Computed values

## Cs4Sb4TeSe4S3 (space group P-1)
DFT-HSE06 results
theoretical energy band gap: 2.2 eV

## ordered GeTe0.5S0.5 (space group Pmc21)
DFT-HSE06 results
theoretical energy band gap: 1.1 eV

## ordered CaTe0.5S0.5 (space group P63/mmc)
r2SCAN+rVV10 results
theoretical energy band gap: 1.7 eV

## BeGeSi29N40 (space group P1)
DFT-r2SCAN results
theoretical energy band gap: 3.7 eV